[r2SCAN+SOC] Cs4Sb2O5 in Cm: valence spin splitting = 0.00 meV, conduction spin splitting = 16 meV, conduction spin splitting coefficient α = 0.17 eV Å
[r2SCAN+SOC] RbZnPS₄ in No. 11: valence spin splitting = 0.00 meV, valence spin splitting coefficient α = 0.00 eV Å, conduction spin splitting = 0.00 meV, conduction spin splitting coefficient α = 0.00 eV Å
[r2SCAN+SOC] FrV₂SbO₈ in No. 147: valence spin splitting = 0.00 meV, valence spin splitting coefficient α = 0.00 eV Å, conduction spin splitting = 0.00 meV, conduction spin splitting coefficient α = 0.00 eV Å
[r2SCAN+SOC] ordered BaTe₀.₅Se₀.₃₇₅S₀.₁₂₅ in No. 166: valence spin splitting = 0.00 meV, valence spin splitting coefficient α = 0.00 eV Å, conduction spin splitting = 0.00 meV, conduction spin splitting coefficient α = 0.00 eV Å
[r2SCAN+SOC] CsYSnI₆ in No. 149: valence spin splitting = 120 meV, conduction spin splitting = 150 meV
[r2SCAN+SOC] Bi2ZnSnO6 in P21/c: valence spin splitting = 0.00 meV, valence spin splitting coefficient α = 0.00 eV Å, conduction spin splitting = 0.00 meV, conduction spin splitting coefficient α = 0.00 eV Å
[r2SCAN+SOC] Hg2SbF5 in P1: valence spin splitting = 11 meV, valence spin splitting coefficient α = 0.09 eV Å, conduction spin splitting = 12 meV
[r2SCAN+SOC] CsCuSe4 in P212121: valence spin splitting = 29 meV, conduction spin splitting = 0.00 meV
[r2SCAN+SOC] pyrite-type GeN₂: valence spin splitting = 0.00 meV, valence spin splitting coefficient α = 0.00 eV Å, conduction spin splitting = 0.00 meV, conduction spin splitting coefficient α = 0.00 eV Å
[r2SCAN+SOC] ordered KNa₀.₅Li₀.₅Te in No. 72: valence spin splitting = 0.00 meV, valence spin splitting coefficient α = 0.00 eV Å, conduction spin splitting = 0.00 meV, conduction spin splitting coefficient α = 0.00 eV Å
[r2SCAN+SOC] C12H9Br2IN2Zn in P-1: valence spin splitting = 0.00 meV, valence spin splitting coefficient α = 0.00 eV Å, conduction spin splitting = 0.00 meV, conduction spin splitting coefficient α = 0.00 eV Å
[r2SCAN+SOC] K₆GaP₅ in No. 59: valence spin splitting = 0.00 meV, valence spin splitting coefficient α = 0.00 eV Å, conduction spin splitting = 0.00 meV, conduction spin splitting coefficient α = 0.00 eV Å
[r2SCAN+SOC] Ca₃PBr₃ in No. 214: valence spin splitting = 0.00 meV, conduction spin splitting = 0.00 meV
[r2SCAN+SOC] GeS in No. 156: valence spin splitting = 11 meV, valence spin splitting coefficient α = 0.08 eV Å, conduction spin splitting = 53 meV
[r2SCAN+SOC] BaZn2V2O8 in P-3: valence spin splitting = 0.00 meV, valence spin splitting coefficient α = 0.00 eV Å, conduction spin splitting = 0.00 meV, conduction spin splitting coefficient α = 0.00 eV Å
[r2SCAN+SOC] Cs₂CeAg₂S₄ in No. 12: valence spin splitting = 0.00 meV, valence spin splitting coefficient α = 0.00 eV Å, conduction spin splitting = 0.00 meV, conduction spin splitting coefficient α = 0.00 eV Å